K3NaI4 (Pm-3m) / r²SCAN (remark: doubtful: it includes the strain energy of another functional's geometry) / energy relative to the composition-weighted average of NaI and KI in their Fm-3m forms: 23.30 meV/atom